Calculated properties

r2SCAN + transition-state theory gives interstitial H in amorphous In-Ga-Zn-O with an In:Ga:Zn atomic ratio of 3:1:2 (S7 (168-atom structural model)) (remark: a learned potential made the glass; the activation energy is too high, to judge by measurements) a log10(D [cm²/s]) (q = +1, T = 100 °C) of -17.6, a log10(D [cm²/s]) (q = +1, T = 200 °C) of -14.0, a log10(D [cm²/s]) (q = +1, T = 300 °C) of -11.7 and a log10(D [cm²/s]) (q = +1, T = 400 °C) of -10.0. rev-vdW-DF2//r2SCAN+rVV10 gives the reaction Si3H8(g) → Si2H5* + SiH3* (dissociative adsorption) at two top atoms that face each other across a trough (bare Si and bare Si) on otherwise H-covered Si(110) (1.25 nm² cell) (remark: not checked against measurements) an adsorption energy before reaction, E(adsorbed) − E(separated) of -0.55 eV and an energy change on going from the separated reactants to the product of -2.51 eV.